Simulation summary

Crystal	Space group	Method	E_form [eV atom⁻¹]
AgCu2TaTeSe3	Cm	r2SCAN	-0.51